Calculated properties

[r²SCAN] amorphous InGaZnO4, In atom (neighbours O at 2.05, 2.11, 2.22, 2.25, 2.27 and 2.61 Å; nearest metal Zn at 3.04 Å; 2.66 Å from the defect) at interstitial H (charge +1; as a hydroxyl; nearest metals Ga at 2.4 Å, In at 2.5 Å, In at 2.7 Å, In at 2.9 Å and In at 3.0 Å) (remark: such values missed their lab check, which had only other elements; a learned potential made the glass): ¹¹⁵In nuclear quadrupole coupling constant (C_Q) = -338 MHz, asymmetry parameter η of the electric field gradient tensor = 0.13